{"compound": "Ca2Pt4Ge3", "space_group": "Cmce, #64", "method": "DFT-r2SCAN", "g(E_F) [per eV per atom]": 0.44}
{"compound": "YPtAl2", "space_group": "Pnma, #62", "method": "DFT-r2SCAN", "g(E_F) [per eV per atom]": 0.26}
{"compound": "Rh6Ga5", "space_group": "Immm", "method": "DFT-r2SCAN", "g(E_F) [per eV per atom]": 0.29}
{"compound": "Zr3BSe2", "space_group": "Fddd", "method": "DFT-r2SCAN", "g(E_F) [per eV per atom]": 0.26}
{"compound": "Mn5FeGe3", "space_group": "P6_3/mcm, #193", "method": "DFT-r2SCAN", "g(E_F) [per eV per atom]": 0.59}
{"compound": "MoCoP2", "space_group": "P6_3/mmc, #194", "method": "DFT-r2SCAN", "g(E_F) [per eV per atom]": 0.45}
{"compound": "CoNi6Rh2", "space_group": "C2/m", "method": "DFT-r2SCAN", "g(E_F) [per eV per atom]": 1.06}
{"compound": "V2Cr2Al", "space_group": "R-3m, #166", "method": "DFT-r2SCAN", "g(E_F) [per eV per atom]": 1.00}
{"compound": "Ba3Ni2Sb4", "space_group": "C2/m, #12", "method": "r2SCAN+rVV10", "g(E_F) [per eV per atom]": 0.50}
{"compound": "Rb2NaZnBi2", "space_group": "Ibam, #72", "method": "r2SCAN+rVV10", "g(E_F) [per eV per atom]": 0.56}
{"compound": "Ca2Rh4AgSb3", "space_group": "P-4m2, #115", "method": "DFT-r2SCAN", "g(E_F) [per eV per atom]": 0.56}
{"compound": "Ag4AuIn", "space_group": "C2/m, #12", "method": "DFT-r2SCAN", "g(E_F) [per eV per atom]": 0.28}
{"compound": "La4Pd2Au5", "space_group": "P2/m, #10", "method": "DFT-r2SCAN", "g(E_F) [per eV per atom]": 0.63}
{"compound": "ScHf2AlC", "space_group": "P4/mmm", "method": "DFT-r2SCAN", "g(E_F) [per eV per atom]": 0.41}
{"compound": "ScAg2Au", "space_group": "Pmmn, #59", "method": "DFT-r2SCAN", "g(E_F) [per eV per atom]": 0.39}
{"compound": "TiNiP2", "space_group": "Pnma, #62", "method": "DFT-r2SCAN", "g(E_F) [per eV per atom]": 0.42}
{"compound": "FrInPb", "space_group": "P4/nmm", "method": "DFT-r2SCAN", "g(E_F) [per eV per atom]": 0.27}
{"compound": "Y8CAs3Se4", "space_group": "R-3m, #166", "method": "DFT-r2SCAN", "g(E_F) [per eV per atom]": 0.32}
{"compound": "Zr2RuGa8", "space_group": "P4/mmm, #123", "method": "DFT-r2SCAN", "g(E_F) [per eV per atom]": 0.39}
{"compound": "TbZrSb", "space_group": "I4/mmm", "method": "r2SCAN+rVV10", "g(E_F) [per eV per atom]": 0.94}
{"compound": "InV2Cl6", "space_group": "P-31m, #162", "method": "r2SCAN+U+rVV10", "g(E_F) [per eV per atom]": 0.042}
{"compound": "Ca2AlSi2", "space_group": "P4/mbm, #127", "method": "DFT-r2SCAN", "g(E_F) [per eV per atom]": 0.42}
{"compound": "Ti2CoNiPt2Zn2", "space_group": "P-4m2", "method": "DFT-r2SCAN", "g(E_F) [per eV per atom]": 0.49}
{"compound": "Sc12Co5Ga", "space_group": "Immm, #71", "method": "DFT-r2SCAN", "g(E_F) [per eV per atom]": 0.56}